rVV10 predicts that the neutral point defect Vac_S (site 5 of 5) in trigonal Hf2S10Sn3 in P-3m1 (45-atom simulation cell, with respect to the elemental phases) has an E_form of 1.39 eV.
BEEF-vdW predicts that the (11-20) facet of rhombohedral AlLuMgO4 in R3m (5.0 Å thin film) has an electron affinity (EA) of 2.64 eV.
PBEsol predicts that the neutral point defect Vac_Zn (site 3 of 5) in tetragonal GaLa2Zn7 in P-4m2 (30-site supercell) has a N(E) within ~0.4 eV of E_F of 0.588 states/eV per atom.
r2SCAN predicts that a slab model of the (110) surface of BaCaZn (about 11 Å thick, with strontium in place of the outermost barium) has a N(E) within ~0.2 eV of E_F of 0.888 states/eV per atom.